We ran rev-vdW-DF2//r2SCAN+rVV10 on the reaction O-H* + AlCl3 → O-AlCl2* + HCl (first ligand exchange) on amorphous Ta₂O₅ surface with an OH density of 4.7 nm⁻² (A = 1.27 nm² per surface cell) (remark: not checked against measurements; one patch of a glass that a learned potential made) and found that its ΔE_rxn from the separated reactants to the separated products is -1.57 eV, its reaction energy at the most stable site found, from separated reactants to separated products is -1.87 eV, its energy of the adsorbed products relative to the separated reactants, before desorption is -2.02 eV and its desorption energy E_des (gaseous product) is 0.44 eV.
We ran PBEsol (partly with r2SCAN force constants) + T-matrix and Boltzmann transport on Ce on the Ga site in monoclinic Ga₂O₃ (octahedrally coordinated Ga site, q = +1, defect density 1e20 cm⁻³, without phonon-carrier scattering, orientation-averaged) (remark: the same calculation in r2SCAN missed its lab check on dopants that give free carriers; the defect's scattering is probably a little low; probably a little high, from the phonon mesh) and found that its lattice thermal conductivity reduction at room temperature is 29 % and its thermal resistivity increment ΔW (300 K) is 25 m K/kW.
When an O atom (bonded to 2 In and 1 Ga; 2.90 Å from the defect) at an O vacancy holding two H (charge +2; as one H on metal and a hydroxyl; the missing O was bonded to 2 In and 1 Ga; nearest metals Ga at 1.7 Å, In at 2.3 Å, In at 2.9 Å, In at 3.3 Å and Zn at 3.4 Å) in amorphous mixed oxide of indium, gallium and zinc in the atomic proportions 3:1:1 is calculated with HSE06 on r2SCAN geometries (remark: such values missed their lab check; a learned potential made the glass; includes a lasting rearrangement of the glass), the NQCC C_Q for ¹⁷O is 6.19 MHz.
When Ca on the Sn site in rutile SnO₂ in P4₂/mnm (ground-state structure at each charge state q) is calculated with HSEsol (remark: not checked against measurements), the V_rel (q = -1, E_F = VBM) is 11.8 Å3 and the relaxation volume in charge state -1 with the Fermi level at the conduction band minimum is 3.2 Å3.
We ran RPBE on r2SCAN geometries on vacancy-mediated migration of Ta in AlV₂C in P6₃/mmc (replacing aluminum, with an aluminum-site vacancy as its partner) (remark: not checked against measurements; activation energies built on it missed their lab check) and found that its migration barrier within the (001) plane is 1.18 eV and its highest saddle-point energy for solute jumps, relative to the most stable solute–vacancy pair is 1.18 eV.
When the reaction NiCp2* → Ni(cyclo[CCHCHCHCH])(Cp)* + H* on Ni/Si-terminated NiSi(111) precovered with 2.6 N(CH3)2 per nm² (in-plane cell area 1.54 nm²) is calculated with harmonic transition-state theory on RPBE//rev-vdW-DF2 (remark: any barrier to entering the layer is left out; may be too fast, as any rise to the separated fragments isn't counted), the log10 of the reactive uptake coefficient at 300 °C, excluding site blocking by the layer is -17.9.
When the reaction O-H* + MgCp2 → O-Mg(C5H5)* + CpH (first ligand exchange) on amorphous SiO2 with 4.1 OH per nm² (1.45 nm² cell) is calculated with r2SCAN+rVV10 (remark: one patch of a glass that a learned potential made; the reference surface relaxed to a lower form), the ZPE(TS) − ZPE(adsorbed reactants) is -0.11 eV, the zero-point energy of the transition state relative to that of the isolated reactants is -0.14 eV and the ZPE correction to the reaction energy from separated reactants to separated products is -0.03 eV.
We ran DD-r2SCAN on the complex formed by Ba on the Hf site and W on the Hf site in monoclinic HfO₂ in P2₁/c (ground-state structure at each charge state q) (remark: the supercell may bias an open shell's anisotropy; not checked against measurements) and found that its change in formation energy per unit tensile biaxial strain in the (001) plane for charge state -1 with the Fermi level at the valence band maximum is -278 meV/% and its linear coefficient of E_f(ε) for uniaxial stress in the [100] direction, ε > 0 in tension, charge state -1, ε_F at the VBM is -155 meV/%.
When the complex formed by F on the O site and Y on the Zr site in monoclinic ZrO₂ (charge +1, spin 1/2, on the O site with 3 Zr at a mean 2.09 Å, about C1 symmetry, nucleus: Y with 6 O at 2.17 to 2.40 Å and 1 F at 2.23 Å, part of the defect, 2.4 Å from the atom with the most spin) is calculated with HSE06 hybrid DFT (remark: the isotropic part lacks core polarization), the smallest-magnitude principal component of A(⁸⁹Y) is 0.37 MHz, the intermediate-magnitude principal value of the ⁸⁹Y hyperfine tensor is 2.53 MHz and the ⁸⁹Y principal hyperfine coupling constant (largest in magnitude) is 2.64 MHz.
When Ge on the Ta site in TaTiN₂ in I4₁/amd (ordered alloy) is calculated with PBEsol on r2SCAN geometries (remark: not checked against measurements), the solution energy of Ge relative to bulk Ge and bulk Ta is 3.91 eV.
When gaseous Se(NH2)(OtBu) (name: amido(tert-butoxo)selenium) is calculated with binary-encounter-Bethe (BEB) theory on Hartree-Fock orbitals with an ωB97M-V threshold (remark: not checked against measurements), the electron ionization (EI) cross-section peak energy is 76 eV.
We ran ωB97X-D3(BJ) on the reactant complex of the gas-phase ligand exchange Hf(N(CH3)2)4 + AlH(CH3)2 → HfH(N(CH3)2)3 + Al(N(CH3)2)(CH3)2 (spin singlet) and found that its distance between the Hf and N atoms whose bond is broken in the reaction is 2.24 Å, its MBO of the Hf–N bond that breaks in the reaction is 0.60, its distance between the Al and H atoms whose bond is broken in the reaction is 1.61 Å, its MBO of the Al–H bond that breaks in the reaction is 0.92, its separation of the hafnium and hydrogen atoms between which the reaction forms a bond is 3.35 Å and its Hf-H MBO (bond formed on reaction) is 0.05.